Computed values

Cs2HgF6(110) surface [#225], 9.6 Å film
functional: r²SCAN
E_surf: 0.14 J/m²

CdZn7S6Se2 [Cm], As substituting for S (site 1 of 6), 1 in 12
functional: GGA-PBEsol
remark: doubtful
net μ_spin per cell: 0.333 Bohr magnetons
largest on-site spin moment: 0.095 Bohr magnetons

ZrMnIrGe [#216]
functional: GGA-PBEsol
remark: doubtful
CBM effective mass: 1.48 m_0

Rb2In3 [#139]
functional: MACE-MPA-0 (machine-learned potential)
average volume per atom: 38.9 Å³/atom

Y3Pt2AuZn3 [#157], point defect Ni_Pt, 1 in 6
functional: GGA-PBEsol
energy of substitution: 1.62 eV

AuCoF6 [#2], nanosheet, 1 layer
functional: PBEsol+SOC
magnetization M: 0.50 μB/atom

Rh2Ni3(10-11) surface [#166], 4.5 Å film
functional: HSE
remark: doubtful: it includes the strain energy of another functional's geometry
E_surf: 2.12 J/m²

Mg2Ge(10-10) surface [#189], 12.3 Å film
functional: HSE
WF: 3.59 eV

AsS2 [#5]
functional: rVV10
CBM effective mass: 0.57 m_0

EuAu2Ge2(100) surface [#139], 6.6 Å film
functional: r²SCAN
theoretical band gap: 0.00 eV

Ca2MgIn6, (10-10) surface slab, about 11 Å thick (on the ordered crystal's own axes)
functional: GGA-PBEsol
WF: 3.54 eV

SrCu(11-20) surface [#166], 4.3 Å film
functional: r²SCAN
remark: doubtful
average DOS within approximately ±0.2 eV of the Fermi level: 0.474 states/eV per atom

VMoNi12InGa [#107]
functional: PET-OMat-S (machine-learned potential)
G_H: 84.46 GPa
modulus of elasticity (Hill average): 220.3 GPa
largest normal-mode wavenumber at the simulation cell's Brillouin-zone center: 281.6 cm-1
mixing enthalpy with respect to I4/mmm VMoNi12In2 and I4/mmm VMoNi12Ga2: 7.264 meV atom⁻¹
Poisson's ratio from the Hill-averaged bulk and shear moduli: 0.304
polycrystalline longitudinal sound velocity: 5.752 km s⁻¹

SrMg2Rh2 [#127]
functional: r²SCAN
length of lattice vector a: 7.797 Å
length of lattice vector c: 3.099 Å
density ρ: 6.030 g cm⁻³
mean NN distance: 2.785 Å
shortest interatomic contact: 2.745 Å

Zr2Ti3CrN6 [Amm2], neutral Ti vacancy (site 3 of 3), 24-atom cell, from the pure elements
functional: MACE-MPA-0 (machine-learned potential)
ΔE_f: 3.06 eV

Cs3Na5Te8 [Cm]
functional: SG4
remark: doubtful: the cell and its end members may not have kept one structure
mixing enthalpy with respect to Pbam NaTe and Pbam CsTe: 34.53 meV atom⁻¹

TiCoGa2 [Cmcm], (001) surface, 9.2 Å film
functional: r²SCAN
mean NN distance: 2.412 Å
slab thickness between the outermost nuclei: 8.598 Å
shortest interatomic contact: 2.356 Å

Pt7Ge [#225], neutral point defect Pt_Ge, 32-atom cell, Ge-rich
functional: PET-OMat-S (machine-learned potential)
ΔE_f: 1.80 eV

MnCo2Ge [Fm-3m], Y substituting for Mn, 1 in 8
functional: r²SCAN
length of lattice vector a: 5.749 Å
avg. dopant–NN distance (8 neighbors): 2.588 Å
ΔV_atom/V_atom: 3.395 %

HPbSeBr [#12], neutral point defect V_Pb, 24-atom cell
functional: HSE
theoretical largest spacing between adjacent energy levels near the Fermi level: 2.623 eV
theoretical gap between the highest occupied and lowest unoccupied levels: 2.623 eV

La4RuIr [#65]
functional: GGA-PBEsol
remark: without LO-TO splitting
highest optical phonon frequency at Γ: 169 cm-1

RuCuZn2(11-20) surface [#166], 13.4 Å film
functional: SevenNet-l3i5 (machine-learned potential)
E_surf: 1.56 J/m²

ordered In0.75Al0.25P0.75As0.25 [#8], neutral point defect In_P (site 1 of 2), 32-atom cell
functional: r²SCAN
remark: doubtful: the moment doesn't fit the electron count, so bands are partly filled on this k-mesh
net μ_spin per cell: 1.333 Bohr magnetons
largest on-site spin moment: 0.165 Bohr magnetons

InAl2N3 [#44]
functional: r²SCAN
average volume per atom: 11.9 Å³/atom